DFT results

* C2CrTi (11-20) surface in No. 166, 8.8 Å film: GGA-PBE (remark: doubtful) DOS within ~0.2 eV of EF 0.451 states/eV per atom
* TiW7 (010) surface in No. 65, 6.7 Å film: GGA-PBEsol DOS within ~0.2 eV of EF 1.004 states/eV per atom
* CoNiPt2 (110) surface in No. 47, 8.6 Å film: GGA-PBEsol DOS within ~0.2 eV of EF 1.214 states/eV per atom, spin polarisation near the Fermi level -55.24 %, largest atomic spin magnetic moment 1.954 μB
* Co2HfSi2 in No. 139: WC DOS within ~0.2 eV of EF 0.535 states/eV per atom
* CrMo3N4 (10-10) surface in No. 164, 4.9 Å film: r²SCAN (remark: doubtful) DOS within ~0.2 eV of EF 0.500 states/eV per atom
* Cu, thin film exposing the (110) face, about 9 Å thick, with Ni for the outermost Cu: DFT-LDA (remark: doubtful) DOS within ~0.2 eV of EF 0.905 states/eV per atom
* WIrO4 in Cmmm, (010) surface, 10.0 Å film: r²SCAN DOS within ~0.2 eV of EF 0.347 states/eV per atom
* CoCuAl, (100) film, about 7 Å thick, with Ti for the outermost Al: vdW-DF DOS within ~0.2 eV of EF 0.793 states/eV per atom, spin polarisation near the Fermi level -27.89 %, largest atomic spin magnetic moment 1.207 μB
* GeNiPtSi (010) surface in No. 26, 6.0 Å film: GGA-PBEsol DOS within ~0.2 eV of EF 0.626 states/eV per atom
* C2Hf3N2Ti (110) surface in No. 99, 6.8 Å film: vdW-DF-C09 DOS within ~0.2 eV of EF 0.260 states/eV per atom
* Co2Cu in I4/mmm, (110) surface, 7.2 Å film: GGA-PBE DOS within ~0.2 eV of EF 0.981 states/eV per atom, spin polarisation near the Fermi level -63.40 %, largest atomic spin magnetic moment 1.816 μB
* Lu (0001) surface in No. 194, 5.5 Å film: r²SCAN DOS within ~0.2 eV of EF 2.435 states/eV per atom
* CuPtSn2 (11-20) surface in No. 164, 4.1 Å film: GGA-PBE DOS within ~0.2 eV of EF 0.397 states/eV per atom
* MoRh (11-20) surface in No. 187, 6.9 Å film: GGA-PBEsol DOS within ~0.2 eV of EF 1.234 states/eV per atom
* GeNbSi3Ti in No. 5: GGA-PBEsol DOS within ~0.2 eV of EF 0.268 states/eV per atom
* Au2Ca2Pb (100) surface in No. 127, 3.9 Å film: GGA-PBE (remark: doubtful) DOS within ~0.2 eV of EF 0.565 states/eV per atom
* Al2NiTa in No. 119: GGA-PBE DOS within ~0.2 eV of EF 0.783 states/eV per atom, ⟨vF⟩ 3.232 10⁵ m/s
* CeP2Rh2 (100) surface in No. 129, 4.1 Å film: WC DOS within ~0.2 eV of EF 1.189 states/eV per atom
* hcp Ag (11-20) surface in No. 194, 4.3 Å film: GGA-PBEsol (remark: doubtful) DOS within ~0.2 eV of EF 0.243 states/eV per atom
* fcc Ca (110) surface, 7.8 Å film: PBE+D3(BJ) DOS within ~0.2 eV of EF 1.385 states/eV per atom
* BiInNSc in No. 156: revPBE DOS within ~0.2 eV of EF 0.422 states/eV per atom, ⟨vF⟩ 4.158 10⁵ m/s
* HfZrTiN3 in P3m1: GGA-PBEsol DOS within ~0.2 eV of EF 0.338 states/eV per atom, isotropic shear modulus μ (Hill approximation) 171.5 GPa, E_Hill 426.3 GPa, single-crystal elastic constant C11 490.5 GPa, single-crystal elastic constant C12 144.3 GPa, single-crystal elastic constant C13 189.7 GPa
* L11 NiCu in R-3m: GGA-PBE DOS within ~0.2 eV of EF 0.855 states/eV per atom, ⟨vF⟩ 3.495 10⁵ m/s
* D019 Cd3Mg (0001) surface, 7.5 Å film: GGA-PBE DOS within ~0.2 eV of EF 0.474 states/eV per atom